Simulation summary

r2SCAN+U predicts that AgMnIrCl6 (P-31c) has a mean electron mass of 2.30 electron masses.
r2SCAN+rVV10 predicts that C5H5AuClNO (P-1) has a mean electron mass of 4.20 electron masses.
r2SCAN+U predicts that CaLaCoO4 (I4mm) has a mean electron mass of 0.60 electron masses.
r2SCAN+U predicts that CuMn2(PO4)2 (P-1) has a mean electron mass of 8.10 electron masses.